Simulation summary

## ZnMg3SeTe2S (Pm)
DFT-LDA results
remark: doubtful: it includes the strain energy of another functional's geometry
mixing energy relative to ZnMg3SeTe3 and ZnMg3SeS3 in the Pmm2 structure: 19.20 meV atom⁻¹